Calculated properties

Formula; Space group; System; Theory; Remark; Result
bare β-Si3N4(0001); -; Ti atom (bonded to 4 O, and to N of the surface) of intact adsorbed Ti(OiPr)4, coverage 0.67 per nm²; r2SCAN ΔSCF on r2SCAN+rVV10 geometries; "not checked against measurements; the surface is metastable, as it has a lower form; less sure for a transition metal in a compound"; initial-state part of the Ti 2p3/2 shift (relative to Ti bonded to 4 O in gaseous Ti(OiPr)4) 2.46 eV
F-terminated m-HfO2(-111) (18.3 F nm⁻²); -; Co atom (bonded to 7 C) of intact adsorbed CoCp(CO)2, adsorption density 0.76 nm⁻²; r2SCAN on r2SCAN+rVV10 geometries; "the surface is metastable, as it has a lower form; a bond of the surface opens"; "Bader charge of Co (ground state) 0.61 e; Bader charge of Co (with the core hole, counting its charge) 0.48 e; adsorbate's gain of Bader electrons with the core hole (which overstates the charge transfer) 0.08"
bare bixbyite Y2O3(111) surface; -; ligand transfer O* + BF3 → O-BF2* + F*, which hands F to a top Y atom (originally bonded to 5 O), cell area 1.94 nm²; r2SCAN+rVV10; "not checked against measurements; the ligand ends on another atom"; "activation barrier (from the adsorbed state) 0.47 eV; transition-state energy (relative to the separated reactants) -2.47 eV; reverse barrier 0.48 eV"
monoclinic ZrO2; P21/c; N on O's site next to Nb on Zr's site, charge -1, spin 1/2, on the O site with 4 Zr at a mean 2.21 Å, about C1 symmetry, nucleus: O with 3 Zr at 2.16 to 2.26 Å and 1 Nb at 2.20 Å, 2.2 Å from the atom with the most spin; DD-PBE0 on HSE06 geometries; -; "isotropic ¹⁷O hyperfine coupling a -0.19 MHz; axial ¹⁷O hyperfine coupling b (A∥ = a + 2b) -3.76 MHz; quadrupole coupling eQVzz/h of ¹⁷O -1.05 MHz; net spin on the atom (in its Voronoi cell) 0.036 electrons"